Calculated properties

- bare Co(0001) slab, reaction Ru(EtCp)2 → Ru(EtCp)* + EtCp* (Ru(EtCp)2 = bis(ethylcyclopentadienyl)ruthenium) at a full inhibitor layer of butanal (bound by butanal → C4H7O* + ½ H2; 6.1 per nm²), simulation cell cross-section 1.47 nm²: rev-vdW-DF2//r2SCAN+rVV10 (remark: not checked against measurements; a structure isn't fully relaxed; a surface atom is drawn up, over an unknown barrier; the top may be a constrained point on the way into the layer) transition-state energy (relative to the separated reactants) 4.51 eV, shift of the transition-state energy by the inhibitor (inhibited less uninhibited surface, each at its best site) 4.90 eV